Computed values

Q: What does PET-MAD-S 1.6 (machine-learned potential) give for a neutral Nb-site vacancy (site 3 of 3) in Nb5Ir7 in Pmm2 (supercell of 24 atoms, under iridium-rich conditions)?
A: The defect formation enthalpy ΔH_f is 2.05 eV.

Q: What does DFT-PBEsol give for a (110)-oriented surface of ZrCd in P4/nmm (film thickness 8.7 Å)?
A: The WF is 3.80 eV.